r2SCAN meta-GGA predicts that BaCaSn3 intermetallic (space group Cmcm, orthorhombic) has a reflectance (450 nm) of 44 %, a reflectance (550 nm) of 41 %, a reflectance (633 nm) of 46 % and a reflectance (650 nm) of 47 %.